| formula | symmetry | case | theory | result |
|---|---|---|---|---|
| GaAl$_2$Bi$_3$ | Imm2 | (010) slab, 20.2 Å thick layer | SevenNet-l3i5 (machine-learned potential) | specific surface energy 0.34 J m⁻² |
| GeSi$_3$C$_3$Sn | P3m1 | - | r²SCAN | DOS near E$_F$ (about ±0.2 eV) 0.106 states/eV per atom |